Computed values

Within DFT-r2SCAN, a Si dangling bond (backed by two Si and one O) with As in place of the Si near the interface of HfO2/SiO2 on Si(001) (depth 0.5 Å in the Si, lower (001) face against SiO₂, interface 4) (remark: one site in one model; not checked against measurements) is found to have a passivation reaction energy (negative if exothermic) exchanging atoms with grey As and Si (Fermi level at mid-gap of Si) of -0.05 eV.